C4H8N3O4P [P1]
functional: r2SCAN+D3(BJ)
remark: doubtful
directionally averaged hole effective mass (harmonic mean): 4.809 m0

GaSe2 [P1], +2.4% uniaxial strain along [100], other dimensions held
functional: HSE
conduction-band effective mass: 0.25 m0

NbPd [P2/m, monoclinic]
functional: SCAN
density of states within about 0.2 eV of the Fermi energy: 0.649 states/eV per atom

In3Rh2Ru [P4/mmm, tetragonal]
functional: DFT-LDA
remark: doubtful: the average over energy may be far from the value at the Fermi level itself, and can even change the other way
density of states within about 0.4 eV of the Fermi energy: 0.471 states/eV per atom

GaMgPd4Zn2 [Amm2, orthorhombic]
functional: GGA-PBEsol
remark: doubtful: it relaxed to a cell whose proportions differ from the given one's by over 8%
mean atomic volume: 14.2 A^3/atom

Fe5GaIn2 [P4/mmm, tetragonal]
functional: r²SCAN
density of states within about 0.4 eV of the Fermi energy: 0.614 states/eV per atom
electron spin polarization in an energy window around EF: -56.04 %
largest atomic spin magnetic moment: 2.972 Bohr magnetons

CoIrRu4 [P3m1, trigonal]
functional: PBEsol+SOC
density of states within about 0.2 eV of the Fermi energy: 0.891 states/eV per atom
largest atomic spin magnetic moment: 1.235 Bohr magnetons
largest single-atom μ_orb (magnitude): 0.059 Bohr magnetons

Au2GeSe3 [Cc, monoclinic]
functional: PET-OMAD-S (machine-learned potential)
heat of formation: -0.06 eV per atom

C2SiTi [Pmc2_1, orthorhombic]
functional: RPA@r2SCAN
heat of formation: -0.15 eV per atom

B2BaBe2F2O6Zn [P-3, trigonal]
functional: r²SCAN
conduction-band effective mass: 0.59 m0

ReMoPBi3 [Cm]
functional: HSE
mean atomic volume: 21.0 A^3/atom

N3Sc2Sn [P-3m1, trigonal]
functional: PET-OMAD-S (machine-learned potential)
Hill shear modulus: 121.4 GPa
VRH Young's modulus: 297.2 GPa
elastic constant C11: 346.4 GPa
elastic constant C12: 95.09 GPa
elastic constant C13: 92.82 GPa
elastic constant C33: 361.7 GPa